Calculated properties

Q: What does PBEsol ΔSCF on r²SCAN+rVV10 geometries give for a surface Si atom (bonded to H and 2 Si, and to O of the adsorbate; level with the adsorbate-free surface's top heavy atom) beside reacted MoO2Cl2 (split into Cl2HMoO (with H from the slab, on Si) and O (on Si)) on H-terminated Si(100)-(2×1) (one H per dimer atom) (at a coverage of 0.85/nm²) (remark: its lab check passed, but had no case like this; other products may be lower)?
A: The Si 2p3/2 binding energy (referenced to the vacuum level of the adsorbate-free surface, calibrated to one measured line) is 104.91 eV and the XPS chemical shift of Si 2p3/2 from the substrate component is 0.92 eV.